Simulation summary

Compound & Space group & Case & Theory & Result \\
\hline
hexagonal La2O3 & P-3m1 & Hf on La's site next to interstitial O, charge +1, on the O site with 6 La at 2.73 Å & r2SCAN & Bader charge of O (one atom 1.1 Å from the defect's centre) -0.76 e; Bader charge of O (one atom 2.0 Å from the defect's centre) -1.32 e; Bader charge of O (one atom 2.2 Å from the defect's centre) -1.37 e; Bader charge of O (one atom 2.3 Å from the defect's centre) -1.42 e; Bader charge of O (one atom 2.4 Å from the defect's centre) -0.76 e; Bader charge of O (one atom 2.9 Å from the defect's centre) -1.35 e \\
hydroxylated α-Al2O3(0001), with 15.3 bridging OH per nm² & - & O atom (in a molecule with no bond to the surface; bonded to H and C; accepting 2 H bonds from O, donating an H bond to O) of intact adsorbed BuOH, coverage 0.73 per nm² & r²SCAN on r²SCAN+rVV10 geometries & Bader charge of O (ground state) -1.24 e; Bader charge of O (with the core hole, counting its charge) -0.74 e; adsorbate's gain of Bader electrons with the core hole (which overstates the charge transfer) 0.12 \\
OH-terminated α-cristobalite SiO₂(101) bearing 4.9 single Si–OH groups per square nanometer & - & surface O atom (bonded to H and Si, and to Al of the adsorbate; donating an H bond to O; 0.1 Å below the adsorbate-free surface's top heavy atom) beside intact adsorbed AlI3, adsorption density 0.61 nm⁻² & r²SCAN on r²SCAN+rVV10 geometries & Bader charge of O (ground state) -1.58 e; Bader charge of O (with the core hole, counting its charge) -0.97 e \\
baddeleyite-type HfO₂ & - & In–S defect pair (In_{Hf}–S_{O}), defect charge +1, O site with CN = 3, host d(O–Hf) = 2.04–2.14 Å & r2SCAN & Bader charge of O (one atom 4.8 Å from the defect's centre) -1.33 e; Bader charge of O (one atom 4.9 Å from the defect's centre) -1.34 e; Bader charge of O (one atom 5.2 Å from the defect's centre) -1.34 e; Bader charge of Hf (one atom 5.4 Å from the defect's centre) 2.66 e \\
HfZrO₄ & Pc, no. 7 & La–Ta defect pair (La_{Hf}–Ta_{Hf}), polar orthorhombic phase, Hf and Zr in alternate (001) planes, charge 0, atom: O with 1 Zr at 2.02 Å, 1 Hf at 2.05 Å and 1 La at 2.22 Å, 2.2 Å from the defect & r2SCAN & Bader charge of O (ground state) -1.30 e; change in the Bader charge of O (from the perfect crystal) 0.02 e \\